First-principles data

Crystal; System; Functional; Remark; Reduction of the lattice thermal conductivity at 300 K [%]; Added thermal resistivity at 300 K [m K/kW]
4H-CSi; Sc_Si center, 1×10²⁰ cm⁻³ defects of charge -1 on quasi-cubic Si sites of the 4H lattice, mean over crystal directions, ignoring scattering by free carriers; HSE06 (partly with r2SCAN force constants) + T-matrix and Boltzmann transport; "the same calculation in r2SCAN missed its lab check on dopants that give free carriers; the defect's scattering is probably a little low; from a small supercell, whose images affect the defect strongly"; 53; 2.4